Crystal & Case & Theory & Remark & Average effective coordination number (ECN) of lutetium atoms & Average Lu–ligand distance in the first coordination shell [angstrom] & Average Bader charge on the lutetium atoms [e] & Lu–Lu nearest-neighbour separation [angstrom] & d_min(Lu–V_O) [angstrom] & Mean per-bond change in bond vector at large distances from the dopants [angstrom] \\
\hline
M-phase (P21/c) Hf0.5Zr0.5O2 (-111) film with 6 layers of metal ions and vacuum on both sides & Hf and Zr in alternate planes, bare, doped with 2 Lu for Hf and 1 O vacancy per 44 Å² cell, dopants in the second cation layer & r2SCAN+rVV10 & not checked against measurements; includes a move of the O vacancy to the surface & 6.65 & 2.226 & 2.12 & 3.39 & 4.66 & 0.06 \\